Computed values

Task: estimate the r2SCAN result for a (010) slab of W₂Si [Fddd] (8.4 Å thick layer).
Answer: E_surf 2.8 J/m^2

Task: estimate the LDA result for a (110) slab of Sc₂PdAg [P4/mmm] (9.4 Å thick layer) (remark: doubtful: it includes the strain energy of another functional's geometry).
Answer: E_surf 1.3 J/m^2

Task: estimate the r2SCAN result for a (001) slab of Ti₅TaRu₆ [Immm] (13.0 Å thick layer).
Answer: E_surf 2.7 J/m^2

Q: What does EAM (force field) give for a (010) slab of TiTaMo₄ [Cmmm] (4.8 Å thick layer)?
A: The E_surf is 2.5 J/m^2.